DFT results

DFT-LDA run on monoclinic (P21/c) HfO2 with Mg on 3.12% of the cation sites and compensating vacancies on 1.56% of the O sites, clamped to the polar phase's (111) plane at +1% biaxial strain, in its own lowest orientation, one quasi-random Hf31MgO63 cell (remark: not checked against measurements) finished: one third of the trace of the static dielectric tensor at fixed strain = 18.1, out-of-plane static dielectric constant (constant strain, long axis ~55° and twofold axis ~55° from the film normal, normal inside the obtuse angle) = 19.5, ε_∞ (mean) = 5.09, minimum principal value of the static relative permittivity tensor at fixed strain = 15.8, middle principal static relative permittivity at fixed strain = 18.6, largest principal static dielectric constant at fixed strain = 19.9
RPBE-D3//r²SCAN+rVV10 run on acetic acid adsorbed on bare hexagonal La2O3(0001), coverage 0.83 per nm², reacted: split into C2H3O2 (on La) and H (on O), 1 O-H bond opened (remark: other products may be lower) finished: reactive adsorption energy from the gas (negative if exothermic) = -1.43 eV
r2SCAN meta-GGA run on amorphous InGaZnO4 quenched at 270 K/ps, O atom (bonded to 1 In, 1 Ga and 2 Zn; 3.85 Å from the defect) at an O vacancy holding one H (charge +1; as H on metal; the missing O was bonded to 1 In, 1 Ga and 2 Zn; nearest metals Ga at 1.9 Å, In at 2.2 Å, Zn at 2.3 Å, Zn at 2.5 Å and Zn at 3.6 Å) (remark: such values missed their lab check; a learned potential made the glass; includes a lasting rearrangement of the glass) finished: C_Q (e²qQ/h) of ¹⁷O = -2.52 MHz, η_Q = 0.68
B3LYP-D4/C-PCM run on the first intermediate in the aqueous cleavage of the Si-N bond of Si(NH2)2-NH in the ring Si(NH2)2NH(SiH2NH) (a cluster model of silicon nitride) by H3PO4, 3 further explicit waters, etchant at 1 mol/L, associative path; at this point: adduct finished: r(Si–N_leaving) = 1.863 Å, internuclear separation R(Si–O) of the new bond = 1.708 Å, angle between the newly formed bond and the leaving-group bond = 97 deg
r²SCAN+rVV10 run on isolated slab of 3 cation layers cleaved from bulk rutile SnO2 (P42/mnm) along the (001) plane, unpassivated (remark: not checked against measurements; the k-mesh can miss a band edge) finished: ionisation energy I (mean of top and bottom faces) = 6.48 eV, mean electron affinity of the two faces = 5.51 eV, calculated band gap (counting any surface states) = 0.97 eV
r²SCAN ΔSCF on r²SCAN+rVV10 geometries run on α-cristobalite SiO2(101) with 4.9 Q³ silanols/nm², O atom (bonded to C and Hf; accepting an H bond from O; one of 4 alike) of intact adsorbed Hf(OMe)4, surface concentration Γ = 0.61 nm⁻² (remark: not checked against measurements) finished: change in oxygen 1s binding energy from that of oxygen bonded to carbon and hafnium in hafnium(IV) methoxide vapour = -0.26 eV, initial-state part of the O 1s shift (relative to O bonded to C and Hf in gaseous Hf(OMe)4) = 0.42 eV, final-state (screening) part of the O 1s shift (relative to O bonded to C and Hf in gaseous Hf(OMe)4) = -0.68 eV
a collision-limit estimate on ωB97M(2)//PBE0-D3(BJ) run on gas-phase reaction GaCl2(Me-amd) → GaCl(Me-amd) + Cl, Me-amd: N,N'-dimethylacetamidinato (remark: not checked against measurements) finished: log10 of the upper limit to the high-pressure-limit rate constant (s⁻¹) at 200 °C = -31.7, log10 of the upper limit to the high-pressure-limit rate constant (s⁻¹) at 300 °C = -23.2, log10 of the upper limit to the high-pressure-limit rate constant (s⁻¹) at 400 °C = -17.2
PBE0-D3(BJ) on r²SCAN+rVV10 geometries run on amorphous HfSiO4, reaction Si-O + H2 → Si-H + H-O of one molecule with one Si-O bond, at one 1.61 Å bond picked as typical, with the attacked Si bonded to 4 O, and the leaving O to 2 Si at an angle of 136° to the bond (remark: a learned potential made the glass) finished: calculated Γ-point band gap of the cell before the molecule is introduced = 6.71 eV, calculated HOMO–LUMO gap of the reactant-complex cell at Γ = 6.71 eV
r2SCAN meta-GGA run on Mo at the (10-12)[1-210] symmetric tilt grain boundary of hcp Ru, Ru-site substitution, d = 1.9 Å from the GB plane, GB area per solute 0.69 nm² (remark: this method missed its lab check) finished: segregation energy ΔE_seg from a bulk Ru substitutional site (negative if bound) = -0.09 eV
r²SCAN+rVV10 run on AlN(10-10), with one NH2 on each top Al and one H on each top N, band of the rock of NH2 bonded to Al (2 modes per cell) at the reacting site before the step N-H* + SiMe3(NMe2) → N-SiMe3* + HNMe2, 0.9 nm² cell (remark: less sure, as it couples to atoms that were held) finished: harmonic vibrational frequency (intensity-weighted average) = 730 cm^-1, vibrational wavenumber in the harmonic approximation with hydrogen exchanged for deuterium = 566 cm^-1
r²SCAN+rVV10 run on TiI4 adsorbed on hydroxylated monoclinic HfO2(-111) with 2.3 × 10¹⁴ terminal and 2.3 × 10¹⁴ bridging OH per cm², molecular adsorption, coverage 0.76 nm⁻² (remark: not checked against measurements; a bond of the surface opens) finished: E_ads (negative for stable adsorption) = -2.54 eV
ωB97M-V//ωB97X-D3(BJ) run on gas-phase dissociation Co(EtCp)H → CoH + EtCp (remark: not checked against measurements) finished: bond dissociation energy D_0 = 3.14 eV
RPBE//rev-vdW-DF2 run on surface reaction AlCl₃I* → AlCl₂I* + Cl* on the Al-terminated γ-TiAl(110) surface (remark: this method puts whole depositions too far uphill) finished: ΔE_rxn (species adsorbed separately) = -0.33 eV
r²SCAN+rVV10 run on Si(100)-(2×1) with H-Si-Si-H surface dimers, reaction Si-H* + ZrCp(NMe2)3 → Si-Zr(C5H5)(NMe2)2* + HNMe2 (ligand exchange on a hydrogen-ended surface), 1.18 nm² surface cell (remark: not checked against measurements) finished: binding energy before reaction (negative if bound) = -0.67 eV, energy of the separated products relative to the separated reactants = -0.24 eV, energy change from separated reactants to products still adsorbed on the surface = -0.63 eV, product desorption energy = 0.40 eV
RPBE//rev-vdW-DF2 run on reaction of adsorbed SiCH3 with adsorbed H to form adsorbed CH4 and adsorbed Si on Si-terminated PtSi(011) (indexed with b < a < c) finished: activation energy E_a (reference: reactants adsorbed separately) = 2.08 eV
r2SCAN meta-GGA run on intact Si–Si bond close to the Si4O5N2/Si(001) interface, 0.1 Å into the amorphous Si4O5N2 from interface 2, total charge 0, reaction: among the atoms of Si-Si + H2O, a step that breaks Si-Si and O-H and forms Si-H, Si-O and Si-H (remark: one path at one site in one model; not checked against measurements) finished: initial-state energy, E_IS, with the lone neutral site and H2O in the gas phase as the energy zero = 0.11 eV, E_FS relative to neutral site + H2O(g) = 1.49 eV
LC-ωPBE-D3(BJ)/SMD//B3LYP-D4 run on Si-Ge bond breaking by F⁻(aq) in SiGe modeled as a SiH2(GeH3)-GeH3 cluster, 3 additional explicit water molecules, 1 M etchant, associative mechanism (remark: this method missed its lab check; the change with temperature is unreliable; ωB97M-V's barriers for Ge and SiGe are far above those from measured etch rates) finished: log10 k (Eyring, per bond, k in s⁻¹, 80 °C, 1 M etchant) = -3.6
r2SCAN meta-GGA run on Mo(110)/2 ML Ti(0001)/Mo(110) (bcc/hcp/bcc) stack, ordered bottom → top, 15:14:15 lateral supercell, strained ≤0.9%, close-packed directions in parallel (remark: an idealized interface; a layer is distorted or partly rebuilt) finished: interlayer distance between the lower Mo and Ti = 2.24 Å, closest Mo–Ti contact between the titanium layer and the molybdenum below it = 2.63 Å
DD-r²SCAN run on HfZrO4 (HZO) [Pc], V_O-V_Hf, alloy with ordered site occupancies, energetically preferred defect structure taken separately for each charge (remark: not checked against measurements) finished: Ω_rel for q = -3 with E_F at the valence-band maximum = 7.3 Å3, V_rel (q = -3, E_F = CBM) = 0.8 Å3
RPBE run on dangling bond of N3≡Si• type near the Si3N4 interface with both polar faces of GaN, 5.1 Å into the amorphous Si3N4 from interface 2, the N face, (000-1), of GaN against Si3N4, total charge 0, reaction: Si-H + H′2 → Si-H′ + HH′ (remark: one path at one site in one model; a route with other bond changes is lower; not checked against measurements) finished: forward activation energy = 2.38 eV, E_a,rev = 2.38 eV
r2SCAN meta-GGA run on amorphous Ga-Zn oxide (Ga:Zn = 1:1), O atom (bonded to 2 Ga and 1 Zn; 3.27 Å from the defect) at an O vacancy (charge +2; the missing O was bonded to 1 Ga and 3 Zn; nearest metals Zn at 2.0 Å, Zn at 2.3 Å, Zn at 2.5 Å, Ga at 3.2 Å and Ga at 3.2 Å) (remark: not checked against measurements; a learned potential made the glass; includes a lasting rearrangement of the glass; without the cell's charged background, about 0.2 eV higher per unit of positive charge; with the core hole its sign may differ) finished: initial-state contribution to the O 1s binding energy shift from the average over O atoms in the defect-free film = 0.52 eV, O 1s binding energy shift in the initial-state approximation, relative to the same atom without the defect = 0.50 eV
r²SCAN-D4/SMD//B3LYP-D4 with 12 explicit outer waters run on loss of H⁺ and H2O from the neutral complex [Zn(OH)2(H2O)3] to form [Zn(OH)3(H2O)]⁻ in water (remark: the same calculation in ωB97M-V/SMD missed its lab check; the method's mean absolute error on like measurements is 2.6 log units) finished: −log₁₀ K_a (T = 25 °C) = 7.9
transition-state theory on HSE06-D3(BJ)//r²SCAN+rVV10 run on model native oxide of W: a-WO3, 4.1 OH nm⁻², bis(ethylcyclopentadienyl)ruthenium adsorbed on a full inhibitor layer of trimethoxy(propyl)silane (bound by Si(nPr)(OMe)3 + H* → SiC5H13O2* + CH4O; 2.0 per nm²), surface cell area 1.46 nm², p = 10 Pa (remark: not checked against measurements; one patch of a glass that a learned potential made; with estimated vibrations) finished: log10 of the fractional coverage of physisorbed or chemisorbed intact molecules in equilibrium with the gas at 250 °C, not counting reactions = -6.7
HSE06 hybrid DFT run on substitutional titanium on the inner sulfur sublattice of a free-standing TiS3 monolayer (remark: the same atoms are lower as another defect; the spin is unsure; may be a broken-symmetry spin state; a carrier spreads over the cell; such sites, shapes and spins missed their lab check) finished: total spin magnetisation (q = 0) = 2 Bohr magnetons
BEEF-vdW + harmonic transition-state theory on rescaled rev-vdW-DF2 geometries and vibrations run on O out-diffusion at the Al/Sc-terminated Al3Sc(111) surface, 1.1 O atoms/nm², from the most stable subsurface site within 2.15 Å of the surface to the most stable surface site (remark: not checked against measurements) finished: log₁₀[k(200 °C)/s⁻¹] = 9.4, log₁₀[k(300 °C)/s⁻¹] = 10.0, log₁₀[k(400 °C)/s⁻¹] = 10.5
r²SCAN ΔSCF run on a-In-Ga-O (cation ratio In:Ga = 1:1), O atom (of a hydroxyl; neighbours Ga at 1.89 Å (which has 4 O), In at 2.28 Å (6 O); H at 0.971 Å; 0.97 Å from the defect) at an O vacancy holding two H (charge +2; as one H on metal and a hydroxyl; the missing O was bonded to 1 In and 2 Ga; nearest metals Ga at 1.8 Å, Ga at 1.9 Å, In at 2.4 Å, Ga at 3.4 Å and In at 3.8 Å) (remark: a learned potential made the glass; without the cell's charged background, about 0.2 eV higher per unit of positive charge) finished: E_B(O 1s) − ⟨E_B(O 1s, defect-free film)⟩ = 1.39 eV
HSE06 hybrid DFT run on tetragonal stannous oxide, point defect Rh_Sn (remark: an unsure finite-size correction; less sure for a partly filled d or f shell; this method missed its lab check) finished: (-/0) thermodynamic transition level above the valence band edge = 0.06 eV, (-/0) thermodynamic transition level below the conduction band edge = 0.29 eV
r²SCAN on r²SCAN+rVV10 geometries run on amorphous Si36N22C28H54 (SiCN:H, [H] = 39 at.%), reaction Si-H + NH3 → Si-NH2 + H2 of one molecule with one Si-H bond, cleavage of one 1.5 Å bond chosen for a low-lying transition state, between an attacked Si bonded to 2 H, 1 N and 1 C and a leaving H bonded to 1 Si (remark: not checked against measurements; the glass is a bond-switching model) finished: energy of the pre-reaction complex relative to the gas-phase molecule and the bare glass = -0.21 eV
r²SCAN+rVV10 run on Ca-substituted perovskite SrTiO3 (4 Ca on Sr sites per 8 formula units), one quasi-random cell, (001) film clamped to the lattice of LaNiO3, space group Pm (remark: not checked against measurements; for one orientation of the dopants) finished: mean in-plane stress σ_∥ (tension positive) = -4.5 GPa, epitaxial strain (biaxial, positive if tensile) = -1.60 %
ωB97X-D3(BJ) run on gaseous SnH(OH)3⁻, doublet, anion of: hydridotrihydroxotin finished: lowest Hirshfeld spin on a single OH ligand = 0.02, maximum spin population on an individual hydroxide ligand from Hirshfeld analysis = 0.18
r²SCAN-D4//ωB97X-D3(BJ) run on gas-phase reaction HfCpCl3 + cyclo[OSiH2OSiH2] → Hf(OSiH2OSiH2Cl)CpCl2, second reactant: a molecular model of a siloxane ring of two Si; surface modeled: silica (remark: not checked against measurements) finished: activation enthalpy at 298 K relative to the separated reactants on the singlet surface = -36.6 kJ/mol
CCSD(T)//ωB97X-D3(BJ) run on the gas-phase dissociative ionization e⁻ + ZrH2F → ZrHF + H⁺ + 2 e⁻ (remark: not checked against measurements) finished: thermodynamic threshold (T = 0 K) = 16.80 eV